Simulation summary

| Compound | Space group | Case | Functional | Remark | Result |
|---|---|---|---|---|---|
| FeCl₂(CO)₂⁺ → Cl⁺ + FeCl(CO)₂ in the gas phase | - | - | ωB97M-V//ωB97X-D3(BJ) | not checked against measurements; a ground state's spin is unsure | dissociation energy at 0 K 7.30 eV |
| (101)-oriented α-cristobalite SiO₂ with a single-silanol surface concentration of 4.9 × 10¹⁴ cm⁻² | - | O atom (in C10H11HfO; bonded to H and Hf; accepting an H bond from O, donating an H bond to O) of the adsorbed product of the step O-Hf(C5H5)2Cl* + H2O → O-Hf(C5H5)2(OH)* + HCl (earlier: HfCp2Cl2 binds at O-H and loses Cl as HCl), coverage 0.61 per nm² | PBEsol ΔSCF on r2SCAN+rVV10 geometries | its lab check passed, but had no case like this; the product may have lower forms | core-level O 1s binding energy (from the vacuum level of the adsorbate-free surface, calibrated to one measured line) 536.92 eV; core-level O 1s binding-energy shift (relative to the substrate's own line) -1.02 eV |
| HfF₄ (100) | - | reaction Hf(acac)* + 3 F* → Hf vacancy + HfF3(acac)(g) at a top Hf atom (originally bonded to 6 F), 1.52 nm² cell | r2SCAN+rVV10 | not checked against measurements | desorption energy of the etch product 4.60 eV |
| gas-phase reaction BiH2(OtBu) → BiH + tBuOH | - | - | transition-state theory on r2SCAN-D4//PBE0-D3(BJ) | not checked against measurements; the products need a change of spin | log10 of the high-pressure rate constant in s⁻¹ (200 °C) -2.1; log10 of the high-pressure rate constant in s⁻¹ (300 °C) 0.6; log10 of the high-pressure rate constant in s⁻¹ (400 °C) 2.5 |
| 4H-carborundum | - | Vac_C-Vac_C complex, 4H polytype, charge +1, spin 1/2, on the hexagonal site of C and the quasi-cubic site of C, about Cs symmetry, nucleus: C with 4 Si at 1.88 to 1.89 Å, 4.69 Å from the atom with the most spin, mean of 2 alike | HSE06 hybrid DFT | - | isotropic ¹³C hyperfine coupling a 6.40 MHz; axial ¹³C hyperfine coupling b (A∥ = a + 2b) 1.15 MHz; net spin on the atom (in its Voronoi cell) 0.011 electrons; net s spin on the atom (in its PAW sphere) 0.001 electrons; net p spin on the atom (in its PAW sphere) 0.006 electrons |
| O at the asymmetric 52.2° grain boundary (3 -4 0)/(2 -11 10) (Σ75) in CsCl-type RuAl | - | lowest arrangement found, 4.5 solute atoms per nm² | PBEsol + Landauer transport | the same calculation in r2SCAN missed its lab check on pure metals' clean boundaries; the solute changed the boundary's structure; a lower structure may exist; without spin, though a magnetic state lies lower | specific resistance added to the clean boundary's 0.64 fΩ m²; specific resistance 1.92 fΩ m²; mean electron reflection probability (incident from the (3 -4 0) grain) 72.3 %; mean electron reflection probability (incident from the (2 -11 10) grain) 72.4 %; Landauer conductance per area 0.3769 ×10¹⁵ S/m² |
| amorphous In-Ga-Zn oxide (In:Ga:Zn = 2:3:1) | - | Ga atom (bonded to 4 O; 3.94 Å from the defect) at interstitial H (charge +1; as a hydroxyl; nearest metals Ga at 2.4 Å, In at 2.4 Å, Zn at 2.5 Å, Ga at 2.6 Å and Ga at 2.9 Å) | HSE06 on r2SCAN geometries | such values missed their lab check; a learned potential made the glass | quadrupole coupling C_Q of ⁷¹Ga -15.1 MHz |
| AlOs | Pm3̄m, #221 | point defect Nᵢ, under 1 bar of N2, if no compound forms | r2SCAN+rVV10 on rescaled r2SCAN geometries | not checked against measurements | log10 of the solubility in N atoms per host atom (100 °C) -16.6; log10 of the solubility in N atoms per host atom (400 °C) -11.2; log10 of the solubility in N atoms per host atom (800 °C) -8.6 |
| SiI₃OCH(CH₂N(CH₃)₂)(CH₃) adsorbed on a silicon-terminated NiSi₂(111) slab | - | - | r2SCAN+rVV10//rev-vdW-DF2 | the same calculation in rev-vdW-DF2 missed its lab check on binding energies | harmonic free energy of adsorption at 10 Pa (200 °C) 0.15 eV; harmonic free energy of adsorption at 10 Pa (300 °C) 0.47 eV; harmonic free energy of adsorption at 10 Pa (400 °C) 0.79 eV |
| gas-phase ion-pair dissociation e⁻ + ZnCl₂(NH₃) → ZnCl(NH₃)⁺ + Cl⁻ + e⁻ | - | - | B2GP-PLYP-D3(BJ)//ωB97X-D3(BJ) | not checked against measurements | thermochemical threshold energy at 0 K 7.17 eV |
| O vacancy near the interface of monoclinic HfO₂(001) on amorphous SiO₂ | - | 4.8 Å into the amorphous SiO2 from interface 1, at a site bonded to 2 Si | TASK | one site in one model; shallow levels aren't counted | stable charge with the Fermi level at the VBM of monoclinic HfO2 2 e; stable charge with the Fermi level at the CBM of monoclinic HfO2 0.00 e |
| InGaZnO₄ in a low-density amorphous state at 4.75 g/cm³ | - | Ga atom (bonded to 4 O; 3.86 Å from the defect) at an O vacancy (charge +2; the missing O was bonded to 2 In and 1 Zn; nearest metals Zn at 2.4 Å, Zn at 2.8 Å, In at 2.9 Å, Ga at 3.9 Å and Zn at 4.0 Å) | HSE06 on r2SCAN geometries | such values missed their lab check; a learned potential made the glass; includes a lasting rearrangement of the glass | quadrupole coupling C_Q of ⁷¹Ga 23.9 MHz |
| Ni₁₂CaB₆ | R3̄m, #166 | r2SCAN structure | DFT (PBEsol) | - | ballistic conductance per area (across the (0001) plane) 0.536 ×10¹⁵ S/m²; ballistic conductance per area (across the (10-10) plane) 0.524 ×10¹⁵ S/m²; ballistic conductance per area (across the (11-20) plane) 0.510 ×10¹⁵ S/m²; ballistic conductance per area (across the (10-11) plane) 0.525 ×10¹⁵ S/m² |
| Si3N4 | P63/m | β-Si3N4-type structure, in shear on (10-10) along [-12-10], other stresses relaxed | r2SCAN meta-GGA | - | strain normal to the plane (at 1.4% shear strain) 0.0 %; strain normal to the plane (at 3.5% shear strain) 0.0 %; strain normal to the plane (at 7% shear strain) 0.0 %; strain normal to the plane (at 10.5% shear strain) 0.0 %; strain normal to the plane (at 14% shear strain) -0.1 %; strain normal to the plane (at 17.5% shear strain) -0.2 % |
| Mo(110) (clean surface) | - | reaction MoOCl4 → MoOCl3* + Cl* at a full inhibitor layer of aniline (bound by aniline → C6H6N* + ½ H2; 2.6 per nm²), 1.54 nm² cell | optB88-vdW//r2SCAN+rVV10 | not checked against measurements; the inhibitors move aside, over an unknown barrier | reaction energy (from the separated reactants to the adsorbed products) -1.63 eV |
| SiO/C54-TiSi₂(111) (Si-terminated) | - | - | detailed balance with unit sticking on optB88-vdW//rev-vdW-DF2 | the same calculation in rev-vdW-DF2 missed its lab check on binding energies | log10 of the desorption rate constant in s⁻¹ (200 °C) -6.3; log10 of the desorption rate constant in s⁻¹ (300 °C) -2.3; log10 of the desorption rate constant in s⁻¹ (400 °C) 0.4 |